## vacancy-ordered double perovskite Rb₂ZrCl₆
DFT (r2SCAN) results
density: 2.979 g/cm³
mean distance to the nearest neighbour: 2.723 Å
lattice constant a: 10.19 Å
mean distance from the Zr site to its 6 nearest neighbours: 2.471 Å
measured: density = 2.94 g/cm³ (298 K), a = 10.18 Å (K2PtCl6 type)

## half-Heusler NbCoSb
DFT-PBEsol results
density: 8.853 g/cm³
mean distance to the nearest neighbour: 2.554 Å
lattice constant a: 5.899 Å
mean distance from the Co site to its 8 nearest neighbours: 2.554 Å
measured: density = 8.844 g/cm³ (half-Heusler, polycrystal, from lattice constant, hot pressed at 900 C, X-ray density), a = 5.897 Å (half-Heusler, JCPDS reference card, X-ray diffraction)

## GaAlN2 (P-4m2)
DFT-PBEsol results
density: 4.743 g/cm³
mean distance to the nearest neighbour: 1.914 Å
lattice constant a: 3.141 Å
lattice constant c: 8.851 Å
mean distance from the N site to its 4 nearest neighbours: 1.921 Å

## SiGeO₄ (I4₁md)
DFT-PBEsol results
density: 5.275 g/cm³
mean distance to the nearest neighbour: 1.789 Å
lattice constant a: 6.102 Å
lattice constant c: 5.570 Å
mean distance from Ge to its 6 nearest neighbours: 1.878 Å
mean distance from Si to its 6 nearest neighbours: 1.804 Å